DFT results

When interstitial hydrogen near the interfaces of SiO₂ with the two polar faces of 4H-SiC (model 3) (3.1 Å inside the a-SiO₂ layer from interface 1, the (0001) Si face of 4H-SiC, 1 O bonding in the +1 charge state, 1 Si in the -1 charge state) is calculated with r²SCAN (remark: one site in one model; shallow levels aren't counted; its depth differs with its charge), the thermodynamically stable charge state with EF at the 4H-SiC valence band maximum is 1 e and the q at EF = E_CBM (4H-SiC) is -1 e.